According to r2SCAN meta-GGA, chalcopyrite MgGeAs2 (P = 2 GPa) has a hole mass (harmonic mean over directions) of 0.208 m_e.
At the vdW-DF2 level, CaZnO2 (Pmmn) (remark: doubtful) shows a hole mass (harmonic mean over directions) of 0.890 m_e.
According to GGA-PBEsol, Zn2PbSeTe2 (P3m1) has a hole mass (harmonic mean over directions) of 0.355 m_e.
According to r2SCAN meta-GGA, Pb3Zn2S5 (I-4m2) has a hole mass (harmonic mean over directions) of 0.699 m_e and a median energy of the optical transitions of 4.593 eV.
According to r2SCAN meta-GGA, CaSrS2O8 (R-3) (uniaxial ε_[0001] = +1.6%, ε⊥ = 0) has a hole mass (harmonic mean over directions) of 2.776 m_e, an energy relative to the unstrained cell of 0.296 meV/atom and a uniaxial stress, positive in tension of 1.101 GPa.
At the r2SCAN meta-GGA level, Na2TlNbO4 (I-42m) (-1% biaxial strain in the (110) plane) shows a hole mass (harmonic mean over directions) of 2.051 m_e, an energy relative to the unstrained cell of 0.669 meV/atom and a mean in-plane stress, positive in tension of -0.541 GPa.
At the vdW-DF-cx level, Ge6H16O4P2 (P-1) shows a hole mass (harmonic mean over directions) of 1.458 m_e.
According to PBEsol+D3(BJ), RbAgSiF6 (P312) (remark: doubtful) has a hole mass (harmonic mean over directions) of 7.891 m_e.